Simulation summary

cubic CaMgTl$_2$ intermetallic in Fm$\bar{3}$m, no. 225
functional: DFT-r2SCAN
interband ε$_2$ at 3 eV: 7.6
interband ε$_2$ at 5 eV: 2.9

trigonal CdIO$_6$Y in P$\bar{3}$1c, no. 163
functional: DFT-r2SCAN
Y 4d orbital occupancy per atom: 1.1
VBM-referenced center of mass of the occupied Y 4d partial DOS: -2.76 eV
Cd 4d orbital occupancy per atom: 9.9
VBM-referenced center of mass of the occupied Cd 4d partial DOS: -6.22 eV
I 5p orbital occupancy per atom: 1.4
VBM-referenced center of mass of the occupied I 5p partial DOS: -5.94 eV

orthorhombic Co$_3$IrPt$_4$ intermetallic in Pmma, no. 51
functional: DFT-r2SCAN
density of states at the Fermi level with spin-orbit coupling: 0.77 per eV per atom
cohesive energy per atom with spin-orbit coupling (SOC): 5.17 eV atom⁻¹

monoclinic Am$_2$Mn$_3$S$_{12}$Sb$_4$ in C2/m, no. 12
functional: DFT-HSE06
calculated bandgap: 0.50 eV

tetragonal Ca$_2$ScPt$_3$Si$_4$ (calcium scandium platinum silicide) in P$\bar{4}$m2, no. 115
functional: DFT-r2SCAN
real permittivity ε′ at 633 nm: -1.7
Im(ε) at 633 nm: 20

Ca3Sn2S7 in Ima2
functional: r2SCAN+rVV10 shifted to the HSE06 gap
refractive index at 589 nm for light polarized along a: 2.24
refractive index at 589 nm for light polarized along b: 2.40
refractive index n$_c$ at 589 nm: 2.30

hexagonal YbMg$_2$Cu$_9$ intermetallic in P6$_3$/mmc, no. 194
functional: DFT-r2SCAN
volume per atom: 14.2 Å3/atom

tetragonal NpSbTe in P4/nmm, no. 129
functional: r2SCAN+rVV10
net spin moment: 0.00 μ_B/atom

tetragonal TaNi$_2$Zn intermetallic in P4/mmm, no. 123
functional: DFT-r2SCAN
ΔH$_f$: -0.23 eV atom⁻¹

orthorhombic Tb$_2$OsB$_6$ (terbium osmium boride) in Pbam, no. 55
functional: DFT-r2SCAN
interband ε$_2$ at 3 eV: 14
interband ε$_2$ at 5 eV: 10

RhPd2Au in R-3m
functional: DFT-r2SCAN
magnetic moment on the rhodium atom: 1.29 μ_B
magnetic moment on the palladium atom: 0.38 μ_B

Nb2Mo8Ga in C2/m
functional: DFT-r2SCAN
average atomic basin volume of niobium from Bader analysis: 14.8 Å³
average atomic basin volume of molybdenum from Bader analysis: 16.4 Å³
average atomic basin volume of gallium from Bader analysis: 14.7 Å³